Simulation summary

[DFT-r2SCAN] MnPt7 (Fm-3m): volume = 15.2 Å³ per atom
[r2SCAN+rVV10] MgCdSe2 (Pmn21): volume = 27.2 Å³ per atom
[DFT-r2SCAN] CaIn (I4/mmm): volume = 28.2 Å³ per atom
[r2SCAN+U] Mn2VSbO6 (Pnma): volume = 14.2 Å³ per atom
[DFT-r2SCAN] Fe5Ni2 (R-3m): volume = 11.6 Å³ per atom
[DFT-r2SCAN] Ca2NdFeO6 (Pc): volume = 12.3 Å³ per atom
[DFT-r2SCAN] RhGeO2 (R-3m): volume = 12.7 Å³ per atom
[DFT-r2SCAN] BeSiAsP (Cc): volume = 17.8 Å³ per atom